Q: What does transition-state theory on optB88-vdW//r2SCAN+rVV10 give for MoCl5 adsorbed on a full inhibitor layer of butylphosphonic acid (bound by BuPO3H2 → PC4H10O3* + ½ H2; 5.7 per nm²) on bare Ru(0001) slab (1.57 nm² cell, gas at 10 Pa) (remark: not checked against measurements; each molecule is taken to wait as the bound ion; the adsorbed precursor is ionized, so this holds only at about one per cell; the reference layer relaxed to a lower form; with estimated vibrations)?
A: The log10 of the equilibrium fractional coverage by the intact molecule, ignoring reactions (400 °C) is -0.5.

Q: What does transition-state theory on ωB97M-V//r2SCAN+rVV10 give for MoO2Cl2 adsorbed on a full inhibitor layer of acetylacetone (enol) (bound by Hacac → C5H7O2* + H*; 0.7 per nm²) on amorphous SiO2 with 4.1 OH per nm² (1.45 nm² cell, gas at 10 Pa) (remark: not checked against measurements; one patch of a glass that a learned potential made; the slab has a lower form; with estimated vibrations)?
A: The log10 of the equilibrium fractional coverage by the intact molecule, ignoring reactions (400 °C) is -6.4.

Task: estimate the transition-state theory on optB88-vdW//r2SCAN+rVV10 result for dimethylbis(methylcyclopentadienyl)hafnium adsorbed on β-Si3N4(0001) slab carrying 6.0 OH and 6.0 NH surface groups per nm² (1.50 nm² cell, gas at 10 Pa) (remark: not checked against measurements; the slab has a lower form).
Answer: log10 of the equilibrium fractional coverage by the intact molecule, ignoring reactions (250 °C) -6.1

Q: What does transition-state theory on r2SCAN+rVV10 give for MoO2Cl2 adsorbed on a full inhibitor layer of butylphosphonic acid (bound by BuPO3H2 + OH* → PC4H10O3* + H2O; 4.7 per nm²), less one molecule per cell, on amorphous Ta2O5 with 4.7 OH/nm² (1.27 nm² cell, gas at 10 Pa) (remark: not checked against measurements; one patch of a glass that a learned potential made; the reference layer relaxed to a lower form; the slab has a lower form; with estimated vibrations)?
A: The log10 of the equilibrium fractional coverage by the intact molecule, ignoring reactions (400 °C) is -4.7.

Task: estimate the transition-state theory on ωB97M-V//r2SCAN+rVV10 result for MoF6 adsorbed on amorphous HfO2 slab terminated by 6.7 F per nm² (1.19 nm² cell, gas at 10 Pa) (remark: not checked against measurements; includes a rearrangement of the surface; one patch of a glass that a learned potential made; the slab has a lower form).
Answer: log10 of the equilibrium fractional coverage by the intact molecule, ignoring reactions (250 °C) 0.0

Q: What does transition-state theory on rev-vdW-DF2//r2SCAN+rVV10 give for tetrakis(dimethylamido)hafnium adsorbed on a full inhibitor layer of butanal (bound by butanal → C4H7O* + ½ H2; 5.6 per nm²) on pristine (100) surface of TiN (1.78 nm² cell, gas at 10 Pa) (remark: not checked against measurements; with estimated vibrations)?
A: The log10 of the equilibrium fractional coverage by the intact molecule, ignoring reactions (250 °C) is -10.4.

Task: estimate the transition-state theory on r2SCAN+rVV10 result for isopropoxodimethylaluminium adsorbed on a full inhibitor layer of acetic acid (bound by AcOH + OH* → C2H3O2* + H2O; 5.4 per nm²), less one molecule per cell, on amorphous Al2O3 with 7.2 OH per nm² (1.11 nm² cell, gas at 10 Pa) (remark: not checked against measurements; one patch of a glass that a learned potential made; the reference layer relaxed to a lower form; the slab has a lower form; with estimated vibrations).
Answer: log10 of the equilibrium fractional coverage by the intact molecule, ignoring reactions (250 °C) -1.3

Q: What does transition-state theory on r2SCAN+rVV10 give for 1-octanethiol adsorbed on bare W(110) slab (1.48 nm² cell, gas at 10 Pa)?
A: The log10 of the equilibrium fractional coverage by the intact molecule, ignoring reactions (250 °C) is 0.0.

Q: What does transition-state theory on rev-vdW-DF2//r2SCAN+rVV10 give for tetrakis(dimethylamido)hafnium adsorbed on a full inhibitor layer of butanethiol (bound by BuSH → C4H9S* + ½ H2; 5.9 per nm²) on bare Mo(110) slab (1.54 nm² cell, gas at 10 Pa) (remark: not checked against measurements; with estimated vibrations)?
A: The log10 of the equilibrium fractional coverage by the intact molecule, ignoring reactions (250 °C) is -10.9.

Q: What does transition-state theory on HSE06-D3(BJ)//r2SCAN+rVV10 give for tetrakis(dimethylamido)titanium adsorbed on amorphous TiO2 with 4.1 OH/nm² (1.46 nm² cell, gas at 10 Pa) (remark: not checked against measurements; one patch of a glass that a learned potential made)?
A: The log10 of the equilibrium fractional coverage by the intact molecule, ignoring reactions (250 °C) is -3.5.

Q: What does transition-state theory on ωB97M-V//r2SCAN+rVV10 give for H2O adsorbed on a full inhibitor layer of butanethiol (bound by BuSH + OH* → C4H9S* + H2O; 4.1 per nm²) on amorphous WO3 with 4.1 OH/nm² (model of the native oxide on W) (1.46 nm² cell, gas at 10 Pa) (remark: r2SCAN+rVV10 missed its lab check on layers' densities and losses; one patch of a glass that a learned potential made)?
A: The log10 of the equilibrium fractional coverage by the intact molecule, ignoring reactions (250 °C) is -6.7.